First-principles data

Q: What does r2SCAN give for ZnH2C4O4 in C2/c?
A: The Pugh's ratio B/G is 1.40, the longitudinal speed of sound is 3.55 km/s, the shear wave velocity is 2.15 km/s, the mean sound velocity vm is 2.37 km/s, the Debye temperature is 318 K and the κ_min is 0.89 W/m·K.

Task: estimate the r2SCAN result for TiVC in Pnma (remark: metallic, and in good metals electrons carry most of the heat).
Answer: Pugh's ratio B/G 1.70, longitudinal speed of sound 8.06 km/s, shear wave velocity 4.63 km/s, mean sound velocity vm 5.14 km/s, Debye temperature 670 K and κ_min 1.8 W/m·K